DFT results

Compound	Space group	Case	Theory	Remark	Result
α-cristobalite SiO2(101) with 4.9 single silanols per nm²	-	band of the O-H stretch of OH bonded to Ru and Si (one mode per cell) at the reacting site before the step O-Ru(EtCp)* + N2H4 → O-Ru(NHNH2)* + EtCpH (earlier: Ru(EtCp)(dmpd) binds at O-H and loses dmpd as Hdmpd; dmpd = 2,4-dimethylpentadienyl), 1.6 nm² cell	PBEsol	not checked against measurements; another conformer than in r2SCAN+rVV10; rough, from few k-points	integrated IR absorption intensity per cell, summed over both in-plane polarisations 500 km/mol
SiCl4(a) → SiCl3(a) + Cl(a) on Si-terminated t-WSi2(112) predosed to a coverage of 6.4 Br atoms/nm²	-	1.24 nm² cell	harmonic transition-state theory on optB88-vdW//rev-vdW-DF2	the same calculation in rev-vdW-DF2 missed its lab check on clean surfaces' barriers; the layer has a lower arrangement that the search missed; the surface itself rearranges; counts from the reactant's rearranged layer; the top may be too high, as its layer is in a higher form than the reactant's; may be too fast, as any rise to the separated fragments isn't counted	log10 γ (reaction probability per gas-phase collision with the surface, no blocking by the layer, 300 °C) -17.0
O vacancy with 2 neighboring O replaced by 2 N, near the a-ZrO2/a-Al2O3 interface	-	0.1 Å into the amorphous Al2O3 from interface 1	HISS	one site in one model; a metastable level in HSE06; involves a charge at which two N have bonded as N2 or its anion; a nearby site is lower; a lower state of another sort isn't counted; includes a wider rearrangement of the stack; the same calculation in HSE06 missed its lab check	defect level (+5/+4) above EV of a-ZrO2 2.71 eV
a 4-atom Fe cluster on monolayer MoTe2	-	unreacted with the surface	r2SCAN+rVV10	this method missed its lab check; rests on an intact structure that is metastable against reacting with the surface; the flat form isn't level	E(heaped or upright) − E(flat-lying) -0.13 eV
4H-CSi	-	Cd incorporated on the Si sublattice, 4H polytype, hexagonal (h) Si site, charge +1, 3 unpaired electrons, no free-carrier scattering, averaged over directions	HSE06 (partly with r2SCAN force constants) + T-matrix and Boltzmann transport	the same calculation in r2SCAN missed its lab check on dopants that give free carriers; the defect's scattering is probably a little low; leaves out scattering by the defect's spin or reorientation; rough, as it's largely extrapolated to long waves; from a small supercell, whose images affect the defect strongly	phonon thermal conductivity at 300 K and a defect density of 1 × 10²¹ cm⁻³ 50.4 W/m·K
monoclinic O2Zr	P2_1/c, #14	Zr self-interstitial, net spin 0 μB at charge +4 and 1 μB at charge +3	HISS	an unsure charge correction; from an extrapolated curve; such barriers missed their lab check, and real ones can be far lower	electron capture barrier Eb (classical, CCD, initial charge state q = +4) 0.85 eV
an extra Y atom in hydrogenated amorphous silicon carbide (SiC:H) with 42% H	-	mean over cells' lowest sites	DD-PBE0 on r2SCAN geometries	not checked against measurements; the glass is a bond-switching model; charge or spin leaves the guest in some cells	donor level (0/+) above Ev 2.56 eV
clean Ta-terminated θ-TaN(0001) surface with an adsorbed Re_3 cluster	-	lowest form found, unreacted with the surface	r2SCAN+rVV10	this method missed its lab check; the program warned about an electronic state; the slab's magnetism may be an artefact	energy gain per atom on clustering of isolated adatoms (positive if clustering is favorable) 0.06 eV; E_(N−1) + E1 − EN (adsorbed clusters and isolated adatom) 0.26 eV; formation energy per atom relative to the bulk metal 0.96 eV; cluster binding energy per atom with respect to atoms in vacuum (> 0 if bound) 7.00 eV
H interstitial near the Si2N2O–Si(001) interface	-	8.4 Å into the Si from interface 1, bonded to 2 Si at charge +1, bonded to 1 Si at charge -1	TASK	one site in one model; the same calculation in HSE06 missed its lab check	effective Hubbard correlation energy U of the defect at charge 0 -0.19 eV
NH2/NH-terminated β-Si3N4(0001) (6.0 NH2 nm⁻², 6.0 NH nm⁻²)	-	band of the rock of NH2 bonded to Si (3 modes per cell) at the reacting site after the step N-H* + Hf(MeCp)2Me(OMe) → N-Hf(MeCp)2(OMe)* + CH4, 1.5 nm² cell	PBEsol	not checked against measurements; the product may have lower forms	IR band intensity per simulation cell (electric field along the surface normal) 1.3 km/mol
V_N + Cl near the SiO2/GaN(1-100) interface	-	0.5 Å into the GaN from interface 1	HSE06	one site in one model; its depth differs with its charge; this method missed its lab check	isotropic Ga-69 hyperfine coupling constant of the atom with the largest spin density, charge state +1 851.2 MHz
Mo	Im-3m, #229	pair of substitutional Ti and Cl atoms on the Mo sublattice, 108-site supercell	PBEsol on rescaled r2SCAN geometries	the same calculation in r2SCAN missed its lab check on indium's pairs in Cu and Ag	binding energy of the lowest-energy configuration found (positive = attractive) 0.166 eV
perovskite SrTiO3:Ba,Hf (1 Ba_Sr + 1 Hf_Ti per 8 f.u.)	-	one quasi-random cell, stress-free, space group R3, pseudocubic axes a ≤ b ≤ c, single domain at 0 K and fixed strain	LDA	the same calculation in r2SCAN+rVV10 missed its lab check; seems to include a switch that may be irreversible; the cell is polar, so this may be a frozen ferroelectric's response; omits the quantum motion that keeps real SrTiO3 non-polar	large-signal εr (E ∥ c, ±1 MV/cm) 206; electric polarisation induced by a 1 MV/cm field in the less polarisable sense of the c axis 7.00 μC/cm2; Wst at 1 MV/cm (along c, stiffer sense) 3.11 J/cm³; change in c-axis polarization on applying 1 MV/cm along c with the softer polarity 29.24 μC/cm2; Wst at 1 MV/cm (field along the softer of ±c) 8.68 J/cm³
monoclinic HfO2	P21/c	Pd on Hf's site, charge +2, spin 1, about C1 symmetry, nucleus: O with 1 Pd at 2.00 Å and 2 Hf at 2.29 to 2.39 Å, with the most spin	PBEsol on HSE06 geometries	-	a_iso(¹⁷O) -12.6 MHz; anisotropic part b of the ¹⁷O hyperfine interaction (A∥ = a_iso + 2b) -34.5 MHz; electric quadrupole interaction constant eQV_zz/h of O-17 -3.75 MHz; Voronoi spin population of the atom 0.567 electrons
a bilayer of GaSe-type Ga2SSe (S-Ga-Ga-Se from the bottom) on PtSe2 sliding from AbC AccA to AbC BaaB stacking	-	sites lettered from the bottom, anions in capitals, strained to a common lattice	r2SCAN+rVV10	not checked against measurements	interlayer binding energy (in AbC BaaB stacking) 16.55 meV/Å²; sliding barrier per unit cell out of AbC BaaB stacking 18.82 meV per unit cell; sliding barrier per area (out of AbC BaaB stacking) 1.609 meV/Å²; energy barrier to sliding out of AbC AccA stacking 14.96 meV per unit cell
amorphous InGaZnO_x (In/Ga/Zn molar ratio 10/1/1)	-	O atom (neighbours In at 2.05 Å (which has 5 O), In at 2.10 Å (5 O), In at 2.11 Å (6 O)), defect-free, quenched sample 5, 1 eV broadening, energy scale calibrated to ZnO's measured peak	r2SCAN with half a core hole	such values missed their lab check; a learned potential made the glass	leading-edge position of the O K-edge XAS at σ_abs = 0.25 Mb 531.16 eV; centre of gravity of the oxygen K-edge X-ray absorption spectrum over 528–548 eV 538.16 eV; E_peak (O K-edge XAS, peak 1 of 3) 535.0 eV; O K-edge absorption peak energy (2nd of 3 peaks) 537.5 eV; energy position of peak 3 of 3 in the O K-edge absorption spectrum 540.2 eV